Simulation summary

compound & space group & system & method & result \\
\hline
RbKS & F-43m, no. 216 & - & DFT (PBEsol) & lowest zone-center optical phonon frequency (negative if imaginary) 104.0 cm⁻¹; ⟨ε∞⟩ 3.220; direction-averaged lattice contribution to the thermal conductivity at 300 K 1.947 W/m·K; mean phonon thermal conductivity κph at 300 K, excluding phonon-isotope scattering 1.952 W/m·K; long-wavelength refractive index n∞ averaged over polarisation directions 1.794; birefringence Δn (ne − no) 0.000 \\
C11b molybdenum digermanide & - & shear strain of +4.5% between the [001] and [100] directions & WC & lowest zone-center optical phonon frequency (negative if imaginary) 180.4 cm⁻¹ \\